Simulation summary

the gas-phase ion-pair formation e⁻ + SbMe2(NHMe) → SbMe(NHMe)⁺ + CH3⁻ + e⁻ was studied in CCSD(T)//ωB97X-D3(BJ) (remark: not checked against measurements), where its thermodynamic threshold energy at 0 K equals 8.90 eV.
Within CCSD(T)//ωB97X-D3(BJ), the gas-phase dissociative ionization e⁻ + SiCl2(NHMe2) → SiCl(NHMe2)⁺ + Cl + 2 e⁻ (remark: not checked against measurements) is found to have a thermodynamic threshold energy at 0 K of 10.33 eV.
Within CCSD(T)//ωB97X-D3(BJ), the gas-phase ion-pair formation e⁻ + 1,3-C4H6 → CH2CHCCH2⁺ + H⁻ + e⁻ (parent molecule: 1,3-butadiene) (remark: not checked against measurements) is found to have a thermodynamic threshold energy at 0 K of 11.12 eV.
the gas-phase dissociative electron attachment e⁻ + Al(iPr) → Al⁻ + iPr was studied in B2GP-PLYP-D3(BJ)//ωB97X-D3(BJ) (remark: not checked against measurements), where its thermodynamic threshold energy at 0 K equals 2.21 eV.